Simulation summary

At the PBEsol ΔSCF on r²SCAN+rVV10 geometries level, a surface Ru atom (bonded to 9 Ru, and to Cl of the adsorbate; level with the adsorbate-free surface's top heavy atom; one of 3 alike) beside reacted BCl3 (split into BCl2 (on Ru) and Cl (on Ru)) on bare Ru(0001) (coverage 0.99 per nm²) (remark: its lab check passed, but had no case like this; other products may be lower) shows a core-level Ru 3d5/2 binding energy (from the Fermi level, calibrated to one measured line) of 279.78 eV and a core-level Ru 3d5/2 binding-energy shift (relative to the substrate's own line) of -0.21 eV.